Calculated properties

PBEsol (partly with r²SCAN force constants) + T-matrix and Boltzmann transport run on 4H-silicon carbide, tungsten in an interstitial position (Wᵢ), 4H phase, neutral defects at a density of 1×10^20 cm^-3, orientationally averaged (remark: the same calculation in r2SCAN missed its lab check; from a small supercell, whose images affect the defect strongly; the force constants are rough) finished: phonon thermal conductivity at 300 K including only the defect's force-constant perturbation and not its mass = 219 W/(m K)